r2SCAN+rVV10 with HSE06 band edges predicts that a phosphorus substitutional on silicon (P_Si) in AgGaSiSe4 in I-4 has a zero phonon line (hole capture at charge 0) of 1.58 eV, a relaxation energy (hole capture at charge 0) of 0.49 eV, a mean phonon energy (hole capture at charge 0) of 20 meV, a lower bound on the Huang Rhys factor (hole capture at charge 0) of 24.7, a classical barrier to nonradiative capture (hole capture at charge 0) of 0.60 eV and an emission peak if radiative (hole capture at charge 0) of 1.09 eV.
DFT (r2SCAN) gives the YPdPt2 (001) surface in P4/mmm (half a layer of Pt termination above YPd) a surface energy of 2.1 J/m2.
r2SCAN+rVV10 gives a self-trapped electron in C8H7KO2S in P2_1/c a trapping energy of 0.57 eV, a level below conduction band of 1.45 eV, a distortion energy of 0.88 eV and a hopping barrier of 0.18 eV.
r2SCAN+rVV10 with HSE06 band edges gives Te vacancy in MgCd2Te3 in Cc (site 4a at 0.37 0.08 0.12, in the growth that favours it most) (remark: further charges may be stable) a formation energy with Fermi level in mid gap of 2.04 eV.
DFT (r2SCAN) predicts that the (100) surface of LuBiO3 in Pnma (ending in 2 O over BiO, 2 Lu, BiO, 2 O, 2 O and BiO) has an outer atoms move out from slab middle (O) of -0.23 Å.
r2SCAN with HSE06 band edges gives a gallium vacancy (V_Ga) in zinc gallium sulfide (ZnGa2S4) in P-42m (remark: further charges may be stable) a unpaired electrons (charge +1) of 0.00, a unpaired electrons (charge -1) of 0.00, a unpaired electrons (charge -2) of 1 and a unpaired electrons (charge -3) of 0.00.
DFT (r2SCAN) gives a neutral titanium vacancy (V_Ti) in Pd2TiIn in Fm-3m (Ti-rich) a formation energy of 1.6 eV.
hybrid DFT (HSE06) gives the Cu3In2GaSe6 (20-1) surface in C2 (Se termination above Cu3In3Se4, from the bulk band edges) an electron affinity of 4.6 eV.
hybrid DFT (HSE06) gives the defect-spinel aluminium sulphide (112) surface (half a layer of AlS2 termination above AlS2 and S, from the bulk band edges) an electron affinity of 4.3 eV.
PBE0 predicts that hydrogen at an interstitial site paired with a fluorine substitutional on oxygen (H_i–F_O) in beta-gallia in C2/m has a transition level above valence band (+2/0) of 4.23 eV.
DFT (r2SCAN) predicts that the Y3Ag2Au (100) surface in P4/mmm (3 Y termination above Ag2Au) has a work function of 3.3 eV.
hybrid DFT (HSE06) gives the GdLuO3 (110) surface in Pnma (Gd (out of GdO) termination above O, O (out of GdO), O, 2 Lu, O, GdO, O, O, GdO and O, from the bulk band edges) an ionization potential of 5.1 eV.